{"compound": "barium aluminate (BaAl₂O₄)", "space_group": "No. 40", "system": "v_Al⁰ defect, 42-atom cell", "method": "vdW-DF", "net spin magnetization integrated over the cell [Bohr magnetons]": 3, "max. atomic spin moment ms [Bohr magnetons]": 0.720}
{"compound": "Li₄SiGeS₆", "space_group": "No. 8", "method": "PBEsol+D3(BJ)", "electron effective mass [m_0]": 0.44}